Calculated properties

ruthenium monosilicide (RuSi) [Pm-3m], vacancy-assisted Sc migration, substituting for Ru, as a complex with a vacant Ru site by r²SCAN → Bader charge on Sc at the saddle point 1.46 e, Sc magnetic moment at the saddle point 0 μB, relaxation volume ΔV_rel at the transition state 12.7 Å3, d_min(Sc-Si) at the TS 2.64 Å, d_min(Sc-Ru) at the TS 2.73 Å
o-hafnium oxide [Pca2_1], N–Al defect pair (N(O)–Al(Hf)), charge -1, spin 1/2, on the O site with 3 Hf at a mean 2.10 Å, about C1 symmetry, nucleus: O with 3 Hf at 2.02 to 2.16 Å, 2.69 Å from the atom with the most spin by HSE06 (remark: the electron may be partly the host's own) → ¹⁷O HFC principal value Aii (lowest in magnitude) -7.72 MHz, principal component of A(¹⁷O) with the second-largest magnitude -7.81 MHz, oxygen-17 hyperfine interaction tensor eigenvalue farthest from zero -28.6 MHz, core-polarization contribution to the ¹⁷O isotropic hyperfine coupling constant 5.58 MHz
monoclinic gallium oxide, H–Hf defect pair (H(i)–Hf(Ga)), minimum-energy configuration at every charge state by HSE06 (remark: not checked against measurements) → P_min (q = 0), lowest principal value of the elastic dipole tensor Pij (P > 0 for expansion) 10.2 eV, P2 (q = 0), elastic dipole tensor eigenvalue with P1 ≤ P2 ≤ P3 (positive for expansion) 14.1 eV, largest principal value of the elastic dipole tensor in charge state 0 (positive for lattice expansion) 15.3 eV
hydroxylated α-Al2O3(0001), with 15.3 bridging OH per nm², reaction O-H* + O-Zr(NEtMe)3* → (O)2Zr(NEtMe)2* + HNEtMe (later ligand exchange; following O-H* + Zr(NEtMe)4 → O-Zr(NEtMe)3* + HNEtMe; the grafted Zr is bonded to one O and two OH of the surface), 1.37 nm² cell by r2SCAN+rVV10 (remark: not checked against measurements) → reaction energy ΔE with the products at infinite separation 0.75 eV, best-site reaction energy to the separated products 0.22 eV, reaction energy to the bound products, pre-desorption -0.24 eV, ΔE_des (gaseous product) 0.99 eV
Si4O5N2 in non-crystalline form, reaction Si-O + H2 → Si-H + H-O of one molecule with one Si-O bond, pre-reaction complex at one representative 1.63 Å Si–O bond, attacked Si coordinated by 2 O and 2 N, leaving O by 2 Si, Si–O–Si angle 152° by r2SCAN+rVV10 (remark: a learned potential made the glass) → Bader effective charge of the Si being attacked 3.18 e, leaving O Bader charge -1.65 e, q_Bader(attacking H of the molecule) -0.01 e, partial charge (Bader) on the transferred H 0.01 e
AlN [P63mc], Cr on Al's site at the threading mixed (a+c) dislocation, Burgers vector 1/3⟨11-23⟩, line along [0001], glide plane (1-100), lowest core structure found, one defect per 10.0 Å of line by HSE06 on r2SCAN geometries (remark: the same calculation in r2SCAN missed its lab check in Si; may not be converged with the cell's size) → defect–dislocation binding energy for q = 0, positive for attraction 1.68 eV, defect–dislocation binding energy for q = +1, positive for attraction 0.97 eV, defect–dislocation binding energy for q = -1, positive for attraction 1.99 eV
AlGa7As8 [F-43m], substitutional Br on the As site, site 16e of an ordered alloy, 4 Ga neighbours, ⟨d⟩ = 2.46 Å by HSE06 (remark: spin-orbit coupling matters here, and is left out; a less sure level; may be too deep) → E(2+/+) - E_VBM 1.36 eV, E_CBM - E(2+/+) 0.13 eV
a-InGaZnO4 at a low density of 4.75 g/cm³, mean spectrum of 8 random O atoms, quenched sample no. 8, free of defects, convolved with a 1 eV broadening function, energies calibrated on the observed peak of ZnO by LAK with a full core hole on r2SCAN geometries (remark: not checked against measurements; a learned potential made the glass) → X-ray absorption cross-section σ at O K-edge peak 1 of 2 0.78 Mb, O K-edge absorption cross section at the 2nd of 2 peaks 0.82 Mb
gaseous GaCl2(NEtMe), name: dichloro(ethylmethylamido)gallium by G0W0@ωB97X-D3(BJ)//ωB97X-D3(BJ) (remark: not checked against measurements) → negative of the energy of occupied level 2 relative to vacuum, counted from the highest, degenerate levels grouped 11.7 eV, negative of the energy of occupied level 3 relative to vacuum, counted from the highest, degenerate levels grouped 11.8 eV, negative of the energy of occupied level 4 relative to vacuum, counted from the highest, degenerate levels grouped 12.4 eV, negative of the energy of occupied level 5 relative to vacuum, counted from the highest, degenerate levels grouped 12.4 eV, negative of the energy of occupied level 6 relative to vacuum, counted from the highest, degenerate levels grouped 12.9 eV, negative of the energy of occupied level 7 relative to vacuum, counted from the highest, degenerate levels grouped 13.0 eV
gaseous C2F2, name: difluoroacetylene by binary-encounter-Bethe (BEB) theory on G0W0 levels//ωB97X-D3(BJ) (remark: not checked against measurements) → position of the maximum in the electron ionisation cross-section 100 eV
(101) surface of α-cristobalite SiO2 with a single-silanol density of 4.9 nm⁻², C atom (in C6H18HfN3OZn; bonded to 3 H and N; one of 6 alike) of the adsorbed product of the step Zn-O-H* + Hf(NMe2)4 → Zn-O-Hf(NMe2)3* + HNMe2 (earlier: ZnMe2 binds at O-H and loses Me as CH4, then H2O replaces the grafted group's Me with OH, releasing CH4), 0.61 nm⁻² coverage by r2SCAN ΔSCF on r2SCAN+rVV10 geometries (remark: not checked against measurements; the product may have lower forms) → carbon 1s core-electron binding-energy shift relative to C bonded to 3 H and N in gaseous Hf(NMe2)4, averaged over 8 such atoms 0.63 eV, C 1s ΔEi, initial-state part, relative to C bonded to 3 H and N in gaseous Hf(NMe2)4, averaged over 8 such atoms 1.01 eV, final-state (screening) contribution to the C 1s core-level shift relative to C bonded to 3 H and N in gaseous Hf(NMe2)4, a mean over 8 such atoms -0.38 eV
CH3CH(CH3)OH* dissociation to CH3C(CH3)OH* + H* on O/Mo(110) with 10.7 O atoms/nm², supercell area of 1.12 nm² by harmonic transition-state theory on optB88-vdW//rev-vdW-DF2 (remark: the same calculation in rev-vdW-DF2 missed its lab check on clean surfaces' barriers; the layer has a lower arrangement that the search missed; any barrier to entering the layer is left out; may be too fast, as any rise to the separated fragments isn't counted) → base-10 logarithm of the reaction probability per incident gas molecule at 300 °C, if not blocked by the layer -4.6
O vacancy with 2 N in place of 2 O beside it near the interface of amorphous Al2O3 on ZnO(11-20), 0.5 angstroms inside the Al2O3 (amorphous) from interface 1 by r²SCAN (remark: one site in one model; one charge is only metastable; the glass itself may hold the carrier; a nearby site is lower; a lower state of another sort isn't counted; the same calculation in HSE06 missed its lab check) → Et − Ev (+2/+1), ZnO -0.72 eV
bare GaN(10-10), ordered monolayer of the amine C18H39N (R-NH2 → RNH2*, R = octadecyl), 4.06 molecules per nm², 2 per cell by optB88-vdW on rev-vdW-DF2 geometries (remark: this kind of calculation missed its lab check; such changes were mostly too negative; protons moved, so the layer isn't quite the equation's product) → work function shift ΔΦ on coating (vacuum-level step, excluding band bending) -1.68 eV
In-Ga-O in the amorphous phase (In:Ga at. ratio 1:2), O atom (neighbours Ga at 1.80 Å (which has 4 O), Ga at 1.92 Å (4 O), In at 2.22 Å (6 O); 3.12 Å from the defect) at an O vacancy (charge 0; the missing O was bonded to 3 Ga; nearest metals Ga at 1.5 Å, Ga at 1.6 Å, Ga at 2.6 Å, In at 3.1 Å and Ga at 3.4 Å) by r2SCAN with a full core hole (remark: such values missed their lab check; a learned potential made the glass) → O K-edge absorption onset shift relative to the same atom without the defect -0.43 eV, shift in the center of gravity of the O K-edge absorption relative to the same atom without the defect 0.06 eV
perovskite-type SrTiO3/BaTiO3 superlattice with (111) interfaces, 1/3 cation-plane sequence, zero-stress R3m structure, pseudocubic axis convention a ≤ b ≤ c by r2SCAN+rVV10 (remark: this method missed its lab check; the cell is polar, so this may be a frozen ferroelectric's response; omits the quantum motion that keeps real SrTiO3 non-polar) → fraction of the a-axis ionic permittivity due to the soft mode 0.29, fraction of the b-axis ionic permittivity due to the soft mode 0.29
β-Si3N4(0001) functionalized with 6.0 NH2 and 6.0 NH per square nanometer, reaction N-H* + N-Ti(OiPr)3* → (N)2Ti(OiPr)2* + iPrOH (later ligand exchange; following N-H* + Ti(OiPr)4 → N-Ti(OiPr)3* + iPrOH; the grafted Ti is bonded to one NH of the surface), cell area 1.50 nm² by r2SCAN+rVV10 → ε_HOMO of the starting slab relative to the vacuum level -4.33 eV, E_LUMO of the slab vs. vacuum (before the step) -1.66 eV, change in outward dipole moment per cell from the initial surface to the transition state -0.12 e Å
sixfold-coordinated site on the α-AlF3 (01-12) surface, reaction Al(HCOO)2* + F* → Al vacancy + AlF(HCOO)2(g) at a top Al atom (originally bonded to 6 F), 1.92 nm² supercell by HSE06-D3(BJ)//r2SCAN+rVV10 (remark: not checked against measurements; a state may be metastable) → energy change on desorption of the etch product 6.29 eV
h-boron nitride [P6_3/mmc], C–Al defect pair (C(N)–Al(B)), at the measured lattice, charge +1, atom: C with 2 B at 1.50 Å and 1 Al at 1.91 Å, part of the defect by r²SCAN → C Bader charge q (ground state) -1.73 e
rhombohedral LaAlO3 [R-3c], vanadium (V, which isn't a vacancy) on Al's site, net spin 1 μB at charge +1 and 2 μB at charge 0 by HISS (remark: the carrier changes its orbital on the way; from an extrapolated curve; such barriers missed their lab check, and real ones can be far lower) → classical electron capture barrier at charge +1 from the configuration coordinate diagram 0.98 eV, classical hole capture barrier at charge 0 from the configuration coordinate diagram 0.69 eV
short-circuited Ir(110)/Pca2_1-HfO2(001)/Ir(110) heterostructure, 8 cation planes thick, fcc Ir strained to fit the film, abrupt single-domain model, polarization counted from cubic fluorite, polarized from bottom to top, with one O moved from the film's outermost layer into the electrode at the bottom interface, one per 79 Å², neutral cell by r2SCAN+rVV10 (remark: not checked against measurements) → vacancy–O NN distance in the optimized structure 2.53 Å, vacancy–Ir NN distance in the optimized structure 1.68 Å, vacancy–Hf NN distance in the optimized structure 2.21 Å, nearest Ir distance from the moved O, relaxed geometry 2.00 Å
3R-MoS2 [R3m], interstitial Pt, in the growth that favours it most, with chemical potentials relative to the elements of -0.09 eV for Pt by r2SCAN+rVV10 with HSE06 band edges (remark: not converged with the cell's size; a lower state may be missing; not checked against measurements) → charge-state +1 formation energy (EF at the VB maximum) 1.97 eV
amorphous In-Zn oxide (In:Zn = 5:1), O atom (bonded to 3 In; to 3 In and 1 Zn without the defect; 1.59 Å from the defect) at interstitial H (charge +1; as a hydroxyl; nearest metals In at 2.6 Å, In at 2.6 Å, In at 2.6 Å, In at 2.8 Å and Zn at 2.8 Å) by r²SCAN (remark: such values missed their lab check; a learned potential made the glass; includes a lasting rearrangement of the glass) → ¹⁷O C_Q -2.56 MHz, EFG asymmetry parameter η 0.83
tantalum trialuminide (TaAl3) [I4/mmm], tI8 D0₂₂, stretched along [111] under uniaxial stress by RPBE (remark: not checked against measurements; in r2SCAN an instability sets in before the peak) → engineering strain corresponding to the ideal tensile strength 25 %